Computed values

hydroxylated anatase TiO2(001) surface (4.7 terminal OH/nm²), surface O atom (bonded to 2 Ti, and to Zr of the adsorbate; 1.2 Å below the adsorbate-free surface's top heavy atom; one of 2 alike) beside intact adsorbed ZrCl4, adsorption density 0.78 nm⁻² | PBEsol ΔSCF on r²SCAN+rVV10 geometries (remark: its lab check passed, but had no case like this; the real surface's full reconstruction is left out) | EB(O 1s) (adsorbate-free surface E_vac = 0, calibrated to one experimental line): 535.52 eV | O 1s CLS relative to the substrate component: -0.16 eV
gas-phase dissociation GaPhCl2 → GaPhCl + Cl | CCSD(T)//ωB97X-D3(BJ) (remark: not checked against measurements) | ΔE_diss(0 K): 4.44 eV
gas-phase ligand exchange Pt(MeCp)(CH3)3 + Al(C2H5)3 → Pt(C2H5)(MeCp)(CH3)2 + Al(C2H5)2(CH3) | transition-state theory with Eckart tunneling on ωB97M-V//ωB97X-D3(BJ) (remark: not checked against measurements; a lower saddle may exist) | log₁₀ of the second-order rate constant (cm³ molecule⁻¹ s⁻¹) in the infinite-pressure limit at 100 °C: -28.2 | log₁₀ of the second-order rate constant (cm³ molecule⁻¹ s⁻¹) in the infinite-pressure limit at 200 °C: -25.9 | log₁₀ of the second-order rate constant (cm³ molecule⁻¹ s⁻¹) in the infinite-pressure limit at 300 °C: -24.4 | log₁₀ of the second-order rate constant (cm³ molecule⁻¹ s⁻¹) in the infinite-pressure limit at 400 °C: -23.3
Cu (Fm-3m), cleavage through a sheet of S on Cu sites in the (111) plane, 18.09 S per nm² or 1 per primitive cell of the plane, neutral cell, cut between atomic planes 2.06 Å apart | r²SCAN+rVV10 on r²SCAN geometries (remark: the same calculation in r2SCAN missed its lab check) | relaxed ΔW_sep per S atom (bulk-to-surface E_seg, negative if embrittling): -0.79 eV | change in relaxed work of separation ΔW_sep/W_sep,0 relative to the pure crystal: -61.3 %
HfO2:(Ga,V) in the polar Pca2₁ phase, on 9.38% and 9.38% of cation sites respectively, zero external stress, one Hf26Ga3V3O64 SQS supercell, one domain, index 1 for the long axis and 3 for the polar axis, pointing along P relative to fluorite | r²SCAN+rVV10 (remark: functionals disagree widely) | clamped-ion term e33^(0): 0.51 C/m² | ion-relaxation contribution to e33: -2.02 C/m²
tungsten hemicarbide (W2C) (P-31m), N interstitial, alternative low-energy site, N kicks out a host C atom and occupies its site, coordinated by 6 W and 1 C, 0.23 Å from the nearest ideal C position, with host C displaced off-lattice | r2SCAN | lowest of the three local vibrational mode energies of N (host atoms fixed): 59 meV | N vibrational energy ħω (middle of three modes, frozen host lattice): 65 meV | highest of the three localised-mode energies of nitrogen (frozen host): 65 meV
fluorinated bixbyite In2O3(111), with 10.1 F per nm², recoil ejection of O from the surface, kick along the outward normal to the O atom, which has 4 O-In bonds to the surface and lies 2.36 Å below the highest atom, 1.78 nm² cell at 0 K, one trajectory after a recoil of 8.522 eV | r²SCAN molecular dynamics | instantaneous Ek of O in the surface-normal direction at 5.37 fs: 8.00 eV | instantaneous Ek of O in the surface-normal direction at 11.05 fs: 6.67 eV | instantaneous Ek of O in the surface-normal direction at 16.34 fs: 4.90 eV | instantaneous Ek of O in the surface-normal direction at 24.33 fs: 2.53 eV | instantaneous Ek of O in the surface-normal direction at 35.29 fs: 1.49 eV | instantaneous Ek of O in the surface-normal direction at 49.17 fs: 0.87 eV
shorted metal-ferroelectric-metal structure of Pca2_1 Hf0.5Zr0.5O2(001) with W(110) as top and bottom electrodes, 8 cation planes thick, ordered alloy, bcc W strained to fit the film, abrupt single-domain model, polarization counted from cubic fluorite, with Ru in place of the metal of the electrode's first plane at its top interface, at the top electrode | r²SCAN+rVV10 (remark: this method missed its lab check; an electrode reconstructed; includes any change in the interface's bonding) | Φn(P away from electrode) − Φn(P toward electrode): -0.52 eV | λ_eff of the electrode/film interface: -0.038 angstrom
rhombohedral barium metatitanate, La incorporated on the Ti sublattice | HSE06 (remark: not checked against measurements) | maximum stable charge state: 1 e
reaction Cu(P(CH3)3)(acac)* → Cu(acac)* + P(CH3)3* on Al-terminated θ-CuAl2(001) precovered with 5.5 C2H5 per nm², 1.83 nm² cell, acac: acetylacetonate | harmonic transition-state theory on RPBE//rev-vdW-DF2 (remark: the surface itself rearranges; the layer rearranges into a higher form than its reference, and a lower one may exist; a lower path, on which other bonds change too, may exist; any barrier to entering the layer is left out; may be too fast, as any rise to the separated fragments isn't counted) | log₁₀ of the reaction probability per gas-surface collision at 300 °C, without blocking by the layer: -41.1
bare β-Ga2O3(010), C atom (bonded to 3 H and C) of intact adsorbed acetic acid, coverage 0.73 per nm² | PBEsol ΔSCF on r²SCAN+rVV10 geometries (remark: its lab check passed, but had no case like this; the surface is metastable, as it has a lower form; at best metastable, as a reacted form is lower; a bond of the surface opens) | EB(C 1s) (adsorbate-free surface E_vac = 0, calibrated to one experimental line): 290.22 eV
stibnite diantimony trisulfide (Pnma), H interstitial, dopant-favourable growth limit, μ_H − μ_H(elemental) = -0.71 eV | r²SCAN+rVV10 with HSE06 band edges (remark: a lower state may be missing; not checked against measurements) | defect formation energy at the valence band maximum (q = +1): -0.08 eV | defect formation energy at the valence band maximum (q = -1): 2.48 eV | midgap formation energy: 0.84 eV
clean (10-10)-oriented AlN surface, surface N atom (bonded to 4 Al; 0.1 Å below the adsorbate-free surface's top heavy atom) beside the adsorbed product of the step TiCl4 → TiCl3* + Cl*, adsorption density 1.08 nm⁻² | r²SCAN ΔSCF on r²SCAN+rVV10 geometries (remark: its lab check passed, but had no case like this; the product may have lower forms) | EB(N 1s) (adsorbate-free surface E_vac = 0, calibrated to one experimental line): 401.02 eV | N 1s CLS relative to the substrate component: -0.09 eV | initial-state component of the N 1s binding energy shift with respect to the substrate line: -0.18 eV | final-state contribution to the N 1s core-level shift relative to the substrate peak: 0.09 eV
the gas-phase ligand exchange MoOF4 + SiCl4 → MoOClF3 + SiCl3F | transition-state theory with Eckart tunneling on ωB97M-V//ωB97X-D3(BJ) (remark: not checked against measurements; part of the path wasn't followed, so the barrier may be higher) | log10 P_rxn (per collision, T = 100 °C, high-pressure limit): -15.4 | log10 P_rxn (per collision, T = 200 °C, high-pressure limit): -13.3 | log10 P_rxn (per collision, T = 300 °C, high-pressure limit): -11.9 | log10 P_rxn (per collision, T = 400 °C, high-pressure limit): -10.9
clean (111) surface of aluminum, band of the skeletal bend at CH bonded to two C and Ru (mixed with the bend of CH bonded to two C and Ru; skeletal bend at Ru bonded to four Al and five C; the higher in wavenumber of 2 such; 2 modes per cell) at the reacting site after the step RuCp2 → Ru(C5H5)* + C5H5*, supercell cross-section 1.1 nm² | rev-vdW-DF2 (remark: such values missed their lab check in r2SCAN+rVV10; the product may have lower forms) | intensity-weighted mean harmonic frequency: 800 cm-1
CH3NC(CH2)N* → CH2CN* + CH3N* on Al-terminated NiAl(100) | rev-vdW-DF2 (remark: this method missed its lab check) | ETS − EIS, with the adsorbed reactant as initial state: 1.21 eV